{"compound": "MnSc2CrO6", "space_group": "No. 14", "method": "r2SCAN+U", "energy separation to the next valence band of the same spin [eV]": 0.25}
{"compound": "TlAg2RhF8", "space_group": "No. 10", "method": "r2SCAN shifted to the HSE06 gap", "real part of the refractive index at 589 nm with the electric field 38° off the a axis": 1.93, "refractive index at 589 nm for light polarized along b": 2.20, "RI at 589 nm (40° from the c axis)": 2.33}
{"compound": "U2Co3Si", "space_group": "No. 194", "method": "r²SCAN", "number of 3p electrons per silicon atom in filled states": 2.7, "Si 3p-band center vs. EF (occupied states) [eV]": -3.86}
{"compound": "Hf4NiGa", "space_group": "No. 97", "method": "r²SCAN", "cell volume per atom [Å^3/atom]": 18.7}
{"compound": "Pb5SnSe6", "space_group": "C2/m", "system": "119Sn Mössbauer spectrum", "method": "r2SCAN+rVV10", "Sn Mössbauer shift δ (w.r.t. CaSnO3 or SnO2) [mm/s]": 3.78, "quadrupole splitting ΔEQ of Sn [mm/s]": -0.01, "Vzz at the Sn nucleus [×10²¹ V/m²]": 0.163, "(Vxx − Vyy)/Vzz at the Sn site": 0.11}
{"compound": "YMnAl2", "space_group": "Cmcm", "method": "r²SCAN", "mean atoms-in-molecules (AIM) basin volume for Y [Å^3]": 16.4, "mean atoms-in-molecules (AIM) basin volume for Mn [Å^3]": 21.3, "mean atoms-in-molecules (AIM) basin volume for Al [Å^3]": 19.9}
{"compound": "Y2Ir3PtAl4", "space_group": "No. 115", "method": "r²SCAN", "calculated energy band gap [eV]": 0.00}
{"compound": "K3PtF7", "space_group": "No. 127", "method": "r²SCAN", "minimum Pt–F interatomic distance [Å]": 1.94, "minimum K–F interatomic distance [Å]": 2.61}
{"compound": "CaY5", "space_group": "No. 38", "method": "r²SCAN", "intraband plasma frequency [eV]": 1.72, "r.m.s. Fermi speed [×10⁵ m/s]": 2.20, "resistivity–mean free path product (ρλ) [×10⁻¹⁶ Ω m²]": 39.0, "lowest plasma frequency ωp [eV]": 0.96, "maximum plasma frequency [eV]": 2.13, "best-axis ρλ [×10⁻¹⁶ Ω m²]": 26.5}
{"compound": "Mg4Pd2In", "space_group": "No. 194", "method": "r²SCAN", "Re(ε) at 633 nm": -19, "imaginary dielectric function ε2(633 nm)": 16}
{"compound": "Nb9Ni4Si", "space_group": "I4/mcm", "method": "r²SCAN", "dNN(Nb–Nb) [Å]": 2.51, "dNN(Ni–Ni) [Å]": 2.51, "dNN(Si–Si) [Å]": 2.51}
{"compound": "MgAg4Au4", "space_group": "I4/mmm", "method": "r²SCAN", "formation energy from the elements [eV per atom]": -0.16}